DFT results

We ran r2SCAN+D3(BJ) on a neutral vanadium-site vacancy in orthorhombic NbTaV2O8 (Immm, orthorhombic) (36-atom cell, from the pure elements) (remark: doubtful: the run may have ended in a false, metastable or unconverged electronic or spin state) and found that its defect formation energy is 4.45 eV.
When a neutral aluminum-on-yttrium antisite defect in tetragonal SnAl4Au3Y2 (P-4m2, tetragonal) (40-atom cell) is calculated with HSE06 hybrid DFT, the density of states within about 0.4 eV of the Fermi level is 0.255 states/eV per atom.
We ran HSE12 on ScZn3GaO6 (R3m) and found that its theoretical widest gap near the Fermi level is 3.914 eV and its theoretical gap between filled and empty levels is 3.914 eV.
We ran GGA-PBEsol on monoclinic CuYCaTe3 (P2_1/m, monoclinic) and found that its shear modulus (Hill average) is 16.65 GPa, its Young's modulus (Hill average) is 43.94 GPa, its Poisson's ratio (Hill average) is 0.320, its longitudinal speed of sound in a polycrystal is 3.331 km/s and its transverse speed of sound in a polycrystal is 1.715 km/s.
We ran r2SCAN meta-GGA on the (11-20) face of hexagonal Cu2NiCo (P-6m2, hexagonal) (3.7 Å film) and found that its net moment is 0.69 μB per atom.
We ran r2SCAN+D3(BJ) on a two-dimensional structure of tetragonal TaSiTe (P4/nmm, tetragonal) (3 layers) and found that its mean distance to the nearest neighbour is 2.661 Å, its height between the outermost atoms is 27.00 Å and its mean spacing of the layers is 10.10 Å.
When the (100) surface of PdAu4Ag3 (I4/mmm) (8.1 Å film) is calculated with HSE12s (remark: doubtful: it includes the strain energy of another functional's geometry), the surface energy is 0.94 J/m².
When the (100) surface of NaMg2InSe4 (I-42m) (9.4 Å film) is calculated with PET-MAD-S 1.6 (machine-learned potential), the surface energy is 0.66 J/m².
We ran GGA-PBEsol on tetragonal Cu3AuPd2 (P4/mmm, tetragonal) and found that its energy of formation is -0.11 eV per atom.
We ran HISS on the (11-20) face of rhombohedral CuMg2Ca2 (R-3m, rhombohedral) (7.8 Å film) and found that its work function is 3.30 eV.
We ran rSCAN on orthorhombic AgInBaSSe2 (Cmcm, orthorhombic) and found that its hole mass (harmonic mean over directions) is 0.876 m_e.
We ran PET-OMAD-S (machine-learned potential) on an aluminum substitutional on zinc in tetragonal Zn2AuMg (I4/mmm, tetragonal) (1 in 16) and found that its substitution energy is 0.13 eV.
When stannite Cu2CdSnS4 (I-42m) is calculated with HSE06 hybrid DFT, the theoretical gap between filled and empty levels is 1.069 eV.
We ran MACE-MPA-0 (machine-learned potential) on a strontium substitutional on lanthanum in rhombohedral Y3LaO6 (R3, rhombohedral) (1 in 4) and found that its substitution energy is 2.29 eV.
We ran GAM on Cu substituting for Co in Heusler NbCo2Al (Fm-3m) (25% Cu) and found that its density of states within about 0.4 eV of the Fermi level is 0.476 states/eV per atom, its spin polarisation near the Fermi level is -14.07 %, its net spin moment of the cell is 2.539 μB and its largest spin moment on one atom is 1.395 μB.
We ran SevenNet-0 (machine-learned potential) on the (101) face of tetragonal K3OBr (P4/mbm, tetragonal) (10.6 Å film) and found that its surface energy is 0.21 J/m².